[HSE06 hybrid DFT] rutile TiO₂ (P4₂/mnm, no. 136), vanadium replacing Ti, charge -1, spin 1, about D2h symmetry, nucleus: V with 6 O at 2.00 to 2.01 Å, part of the defect and with the most spin (remark: transition-metal guests' couplings missed their lab check; the orbital term is left out, and may be large): principal ⁵¹V hyperfine value (smallest in size) = -60.5 MHz, principal ⁵¹V hyperfine value (middle in size) = -145 MHz, principal ⁵¹V hyperfine value (largest in size) = -161 MHz, core-polarization part of the isotropic ⁵¹V hyperfine coupling = -233 MHz